Within HSE06 on r²SCAN geometries, a Zn atom (bonded to 3 O; to 4 O without the defect; 1.95 Å from the defect) at an O vacancy (charge 0; the missing O was bonded to 1 Ga and 3 Zn; nearest metals Zn at 1.4 Å, Ga at 1.7 Å, Zn at 1.9 Å, Zn at 2.4 Å and Zn at 3.4 Å) in a-Ga-Zn-O (cation ratio Ga:Zn = 1:2) (remark: such values missed their lab check; a learned potential made the glass) is found to have a ⁶⁷Zn C_Q of 21.4 MHz.
Within LAK on r²SCAN geometries, a Zn atom (bonded to 3 O; to 4 O without the defect; 2.47 Å from the defect) at an O vacancy (charge 0; the missing O was bonded to 4 Zn; nearest metals Zn at 1.5 Å, Zn at 1.8 Å, Zn at 1.9 Å, Zn at 2.5 Å and Zn at 3.3 Å) in amorphous Ga-Zn oxide (Ga:Zn = 1:5) (remark: such values missed their lab check; a learned potential made the glass) is found to have a ⁶⁷Zn C_Q of 44.2 MHz.
Within r2SCAN, a Zn atom (bonded to 4 O; to 5 O without the defect; 3.03 Å from the defect) at interstitial H (charge +1; as a hydroxyl; nearest metals Zn at 2.2 Å, Zn at 2.4 Å, Zn at 2.5 Å, Zn at 2.6 Å and Zn at 3.0 Å) in a-In-Zn-O (cation ratio In:Zn = 1:5) (remark: such values missed their lab check; a learned potential made the glass; includes a lasting rearrangement of the glass) is found to have a ⁶⁷Zn C_Q of 21.8 MHz and a η (EFG) of 0.74.